DFT results

When orthorhombic As₅SbSn₂ (Fmm2) is calculated with PET-MAD-S 1.6 (machine-learned potential) (remark: doubtful: the cell and its end members may not have kept one structure), the alloy formation enthalpy from the Pmm2 parent compounds SnSb₃ and SnAs₃ is -21.68 meV per atom.